First-principles data

r2SCAN+rVV10 gives a (11-20)-oriented SrVZnF<sub>6</sub> surface (space group P312) (film thickness 10.8 Å) a net spin moment of 0.33 μB per atom.

HSE06 hybrid DFT predicts that a (1 1 0)-oriented FePt<sub>2</sub>Zn surface (space group P4/mmm) (film thickness 9.8 Å) has a net spin moment of 0.95 μB per atom.

DFT (PBEsol) predicts that a (001) film of YbPdZn (~8 Å thick, outermost Yb replaced by Ce) has a net spin moment of 0.19 μB per atom.

DFT-LDA gives ThCr2Si2-type LaCo2P2 (space group I4/mmm) a net spin moment of 0.19 μB per atom. Experimentally, it has a saturation moment per atom of 0.156 μB (tetragonal, magnetic measurement).

r2SCAN meta-GGA predicts that RhCo2NiAl4 (space group R-3m) has a net spin moment of 0.23 μB per atom.

WC gives a (1 0 1)-oriented ZrNb<sub>4</sub>Mn<sub>5</sub> surface (space group P4/mmm) (film thickness 11.9 Å) a net spin moment of 0.35 μB per atom.

r2SCAN meta-GGA gives a (110) film of MnPd<sub>4</sub>Cu<sub>4</sub> (~11 Å thick, indexed on the ordered crystal's axes, outermost Cu replaced by Ag) a net spin moment of 0.51 μB per atom.

r2SCAN meta-GGA gives a (1 0 0)-oriented MnFe<sub>2</sub>Pt surface (space group I4/mmm) (film thickness 3.6 Å) (remark: not the ground state) a net spin moment of 2.75 μB per atom.

HSE06 hybrid DFT gives Fe<sub>3</sub>PdPtNi<sub>2</sub> (space group P-1) (remark: doubtful: the cells may be in different spin or electronic states, so their differences needn't come from the stated change) a net spin moment of 1.67 μB per atom.

HSE06 hybrid DFT predicts that a (001) film of Ni<sub>4</sub>Al (~7 Å thick, outermost Al replaced by Ga) (remark: doubtful: the cells may be in different spin or electronic states, so their differences needn't come from the stated change) has a net spin moment of 0.60 μB per atom.

DFT (PBEsol) predicts that BaMgRu<sub>2</sub>O<sub>8</sub> (space group I-4) has a net spin moment of 0.13 μB per atom.

PBEsol+SOC predicts that a (1 0 0)-oriented LaNi<sub>9</sub>In<sub>2</sub> surface (space group P4/mbm) (film thickness 4.1 Å) has a net spin moment of 0.26 μB per atom.

r2SCAN meta-GGA predicts that a (1 0 1)-oriented MnIr<sub>2</sub>Al<sub>3</sub> surface (space group P4/mmm) (film thickness 11.2 Å) has a net spin moment of 0.52 μB per atom.

DFT (PBEsol) predicts that the (100) surface of Pt8Ni (space group I4/mmm) (8.2 Å film) (remark: doubtful) has a net spin moment of 0.21 μB per atom.

DFT (PBEsol) predicts that a (100) film of TaCo<sub>2</sub>Ni (~9 Å thick, outermost Co replaced by Ru) has a net spin moment of 0.24 μB per atom.

DFT (PBEsol) predicts that a (1 0 1)-oriented U<sub>2</sub>N<sub>2</sub>Te surface (space group I4/mmm) (film thickness 3.7 Å) has a net spin moment of 0.80 μB per atom.